Within DFT (r2SCAN), the thorium manganese germanide ThMn2Ge2 [I4/mmm] is found to have a density of 8.58 g/cm³, an energy above competing phases of -126 meV/atom, a cohesive energy of 4.63 eV/atom and a states at Fermi level of 0.26 per eV per atom.
Within DFT (r2SCAN), Co2C [Pnnm] is found to have a shear modulus of 115 GPa and a Young's modulus of 299 GPa.
Within hybrid DFT (HSE06), B2C2Ca [I4/mcm] is found to have a calculated band gap of 1.00 eV.
Within r²SCAN+U, the manganese tin oxide MnSnO4 [Cmmm] is found to have a density of 6.15 g/cm³ and an energy above competing phases of 57 meV/atom.
ScCu3Ga2 [P63/mmc] was studied in DFT (r2SCAN), where its calculated band gap equals 0.00 eV.
The (10-10) surface of Fe6Ga [R-3m] was studied in DFT (r2SCAN), where its work function equals 4.09 eV.
CsRu2As2 [I4/mmm] was studied in DFT (r2SCAN), where its net magnetic moment equals 0.00 μB per atom.
Within G₀W₀@r²SCAN, FeCrTeO6 [P42nm] is found to have a least direct gap within one spin by G0W0 from r2SCAN of 2.22 eV, a splitting of the conduction edge between the spins by G0W0 from r2SCAN of 0.83 eV, a band gap by G0W0 from r2SCAN of 2.22 eV and a splitting of the valence edge between the spins by G0W0 from r2SCAN of 0.78 eV.
the BFeSi(150) surface [Cmcm] was studied in DFT (r2SCAN), where its work function equals 4.72 eV.
F7LiO5V4 [P1] was studied in r²SCAN+U, where its bulk modulus equals 53 GPa.
Zr3RuO [Cmcm] was studied in DFT (r2SCAN), where its volume equals 16.8 Å³ per atom.
intermetallic Ca3Ga5 [Cmcm] was studied in DFT (r2SCAN), where its net magnetic moment equals 0.00 μB per atom.